Simulation summary

monoclinic CuLa₃O₆ in No. 10 | r2SCAN | average on-site IFC (La) 197 N/m | average on-site IFC (Cu) 375 N/m | average on-site IFC (O) 148 N/m
trigonal F₆MnZn in No. 163 | r2SCAN+U | average on-site IFC (Zn) 159 N/m | average on-site IFC (Mn) 630 N/m | average on-site IFC (F) 152 N/m
tetragonal Al₈Fe₄U in No. 139 | r2SCAN | average on-site IFC (U) 161 N/m | average on-site IFC (Fe) 163 N/m | average on-site IFC (Al) 129 N/m
monoclinic Ga2S3 in Cc | r2SCAN | average on-site IFC (Ga) 183 N/m | average on-site IFC (S) 154 N/m
orthorhombic GaO₈Sr₄Ta in No. 65 | r2SCAN | average on-site IFC (Sr) 115 N/m | average on-site IFC (Ga) 270 N/m | average on-site IFC (Ta) 557 N/m | average on-site IFC (O) 178 N/m
alpha-Na₃O₄P | r2SCAN | average on-site IFC (Na) 59 N/m | average on-site IFC (P) 1020 N/m | average on-site IFC (O) 313 N/m
tetragonal BiTi₂ in No. 139 | r2SCAN | average on-site IFC (Ti) 104 N/m | average on-site IFC (Bi) 114 N/m
wolframite-type GaO₄Ta | r2SCAN | average on-site IFC (Ga) 244 N/m | average on-site IFC (Ta) 531 N/m | average on-site IFC (O) 248 N/m
monoclinic CKN₇ in No. 14 | r2SCAN | average on-site IFC (K) 31 N/m | average on-site IFC (C) 824 N/m | average on-site IFC (N) 648 N/m
HgCdTe2 in P3m1 | r2SCAN+rVV10 | average on-site IFC (Hg) 61 N/m | average on-site IFC (Cd) 75 N/m | average on-site IFC (Te) 103 N/m
rhombohedral BiInO₃ in No. 161 | r2SCAN | average on-site IFC (Bi) 183 N/m | average on-site IFC (In) 257 N/m | average on-site IFC (O) 149 N/m
orthorhombic HfPV in No. 62 | r2SCAN | average on-site IFC (Hf) 218 N/m | average on-site IFC (V) 226 N/m | average on-site IFC (P) 224 N/m
BaSr7MnTi7O24 in R3m | r2SCAN+U | average on-site IFC (Ba) 162 N/m | average on-site IFC (Sr) 98 N/m | average on-site IFC (Mn) 388 N/m | average on-site IFC (Ti) 319 N/m | average on-site IFC (O) 175 N/m
orthorhombic Al₄O₇Sr in No. 31 | r2SCAN | average on-site IFC (Sr) 66 N/m | average on-site IFC (Al) 476 N/m | average on-site IFC (O) 296 N/m
wurtzite AsB | r2SCAN | average on-site IFC (B) 267 N/m | average on-site IFC (As) 320 N/m
trigonal GeNiO₆Pt in No. 163 | r2SCAN+U | average on-site IFC (Ni) 152 N/m | average on-site IFC (Pt) 742 N/m | average on-site IFC (Ge) 311 N/m | average on-site IFC (O) 238 N/m